DFT results

crystal & system & functional & remark & s-orbital spin population in the atom's PAW sphere [electrons] & α minus β p-electron population in the atom's PAW sphere [electrons] & d-orbital spin population in the atom's PAW sphere [electrons] \\
\hline
InGaZnO4 quenched into the amorphous state at 3 K ps⁻¹ & In atom (neighbours O at 2.06, 2.18, 2.20, 2.27 and 2.29 Å; nearest metal Zn at 2.92 Å; 2.08 Å from the defect) at an O vacancy (charge +1; the missing O was bonded to 2 In and 1 Ga; nearest metals In at 2.0 Å, Ga at 2.0 Å, In at 2.1 Å, Ga at 3.3 Å and Zn at 3.5 Å) & HSE06 on r²SCAN geometries & a learned potential made the glass; it may ionize in a larger cell; this form is never the stable one in HSE06 & 0.032 & 0.023 & 0.008 \\